DFT results

Crystal; Space group; Case; Method; Remark; Isotropic hyperfine parameter a for zirconium-91 [MHz]
monoclinic ZrO₂; P2₁/c; C incorporated on the O sublattice paired with Cl incorporated on the O sublattice, charge -2, spin 1/2, on the O site with 4 Zr at a mean 2.21 Å and the O site with 3 Zr at a mean 2.09 Å, about C1 symmetry, nucleus: Zr with 7 O at 2.02 to 2.31 Å, 3.27 Å from the atom with the most spin; PBEsol on HSE06 geometries; "hardly checked against measurements for such a metal; much of the isotropic part may be the PAW potential's error; the isotropic part is numerically unsure by about 3 MHz; the orbital term is left out, and may be large; the isotropic part lacks core polarization"; 4.26